P_Se–Re_W in 2H-WSe2 (2H polytype, lattice fixed to experiment, defect charge 0, point group Cs) was studied in r2SCAN, where its P-Re bond distance at the defect site equals 2.423 Å and its total spin magnetic moment equals 0 μB.